1. tetragonal AuAg2SiSe4 (I-42m, tetragonal), Sb incorporated on the Si sublattice, 1 in 4: DFT-r2SCAN substitution energy E_sub 1.00 eV
2. Ta3Mo2 (R-3m), V substituting for Ta (next to 7 Mo and 7 Ta), 1 in 21: PET-MAD-S 1.6 (machine-learned potential) substitution energy E_sub 0.10 eV
3. Fr2PdSe2 (Immm), As substituting for Se, 1 in 14: DFT-HSE06 substitution energy E_sub 1.61 eV
4. orthorhombic PdHgRh2O6 (Cmmm, orthorhombic), F incorporated on the O sublattice (2-fold site), 1 in 18: DFT-PBEsol substitution energy E_sub -1.17 eV
5. TaMoC2 (P3), Nb substituting for Ta (site 1 of 3), 1 in 9: MS-B86bl (remark: doubtful: it includes the strain energy of another functional's geometry) substitution energy E_sub 0.06 eV
6. Hf2ZrSnSe8 (P3m1), Al substituting for Sn, 1 in 4: rVV10 substitution energy E_sub -0.59 eV
7. corundum-type In2O3 (R-3c), Au substituting for In, 1 in 12: PET-OMat-S (machine-learned potential) substitution energy E_sub 5.26 eV
8. rhombohedral VMoMnFeAl (R3m, rhombohedral), In incorporated on the Al sublattice, 1 in 7: DFT-HSE06 substitution energy E_sub 2.17 eV
9. tetragonal MnAu2Al (P4/mmm, tetragonal), Ni incorporated on the Mn sublattice, 1 in 8: DFT-r2SCAN (remark: not the ground state) substitution energy E_sub 0.58 eV
10. monoclinic zirconium trisulfide (P21/m, monoclinic), Bi incorporated on the Zr sublattice, 1 in 8: PET-OMat-S+D3(BJ) (machine-learned potential) substitution energy E_sub 5.11 eV
11. Cu2HgSnSSe3 (Cm), As substituting for Se (site 1 of 2), 1 in 12: DFT-PBEsol substitution energy E_sub 0.78 eV
12. monoclinic Ge2N2O (Cm, monoclinic), Ir incorporated on the Ge sublattice, 1 in 12: DFT (LDA) (remark: doubtful: it includes the strain energy of another functional's geometry) substitution energy E_sub 5.03 eV
13. triclinic Nb2Sn3S6Se4 (P1, triclinic), In incorporated on the Sn sublattice (next to 4 S and 2 Se), 1 in 6: SevenNet-l3i5+D3(BJ) (machine-learned potential) substitution energy E_sub -0.19 eV
14. hexagonal magnesium diboride, Br incorporated on the B sublattice, 1 in 48: BEEF-vdW (remark: doubtful: it includes the strain energy of another functional's geometry) substitution energy E_sub 3.35 eV
15. hexagonal Nb4GeC2Sb (P-6m2, hexagonal), Al incorporated on the Ge sublattice, 1 in 4: DFT-PBEsol substitution energy E_sub 0.49 eV
16. ScSiSe3, Tl incorporated on the Si sublattice in a sheet, 1 in 8: r2SCAN+D3(BJ) substitution energy E_sub 2.14 eV
17. AlB2-type titanium diboride, As incorporated on the Ti sublattice, 1 in 8: rMS-RPBEl (remark: doubtful: it includes the strain energy of another functional's geometry) substitution energy E_sub 7.09 eV
18. LaRh2P2 (Fmmm), Te substituting for P (4-fold site), 1 in 12: DFT-HSE06 substitution energy E_sub 2.12 eV
19. TiAl2 (I41/amd), Ni substituting for Al (next to 8 Al and 4 Ti), 1 in 16: PET-OMat-S (machine-learned potential) substitution energy E_sub -0.04 eV
20. tetragonal UCu2Ge2 (I4/mmm, tetragonal), Si incorporated on the Ge sublattice, 1 in 10: MACE-MPA-0 (machine-learned potential) substitution energy E_sub -0.38 eV
21. rhombohedral PdNiF6 (R-3, rhombohedral), Pt incorporated on the Ni sublattice, 1 in 4: r2SCAN+rVV10 substitution energy E_sub 3.13 eV
22. rhombohedral Ti2InN (R3m, rhombohedral), O incorporated on the N sublattice, 1 in 7: DFT-PBEsol substitution energy E_sub -0.97 eV
23. tetragonal CaCoSi (P4/nmm, tetragonal), Rh incorporated on the Co sublattice, 1 in 8: r2SCAN+rVV10 substitution energy E_sub -1.06 eV
24. SnGe (P-4m2), P substituting for Ge (next to 2 Ge and 2 Sn), 1 in 16: BEEF-vdW (remark: doubtful) substitution energy E_sub 0.24 eV
25. rhombohedral PdZnF6 (R-3, rhombohedral), Cd incorporated on the Zn sublattice, 1 in 4: MACE-MPA-0 (machine-learned potential) substitution energy E_sub 0.43 eV
26. tetragonal Mg2CuGaS4 (I-42m, tetragonal), As incorporated on the S sublattice, 1 in 16: DFT-r2SCAN substitution energy E_sub 2.63 eV
27. orthorhombic Ti3Pt2Zn (Pmma, orthorhombic), Mg incorporated on the Ti sublattice (next to 6 Pt, 4 Ti and 2 Zn), 1 in 12: DFT-HSE06 substitution energy E_sub 0.76 eV
28. CaCuO2 (P4/mmm), Si substituting for Cu, 1 in 8: DFT-HSE06 substitution energy E_sub -6.14 eV
29. Ba2CaS3 (P-3m1), Cs substituting for Ba, 1 in 8: vdW-DF-cx (remark: doubtful: it includes the strain energy of another functional's geometry) substitution energy E_sub 3.68 eV
30. WO3 (P63/mcm), Cl substituting for O (next to 1 W), 1 in 18: DFT-r2SCAN (remark: doubtful) substitution energy E_sub 1.96 eV
31. trigonal ZrNb3V8 (P3m1, trigonal), Ta incorporated on the vanadium sublattice (site 2 of 4), 1 in 24: DFT-r2SCAN substitution energy E_sub 0.17 eV
32. hexagonal La3MnAlS7 (P63, hexagonal), Lu incorporated on the La sublattice, 1 in 6: DFT-PBEsol (remark: not the ground state) substitution energy E_sub 0.81 eV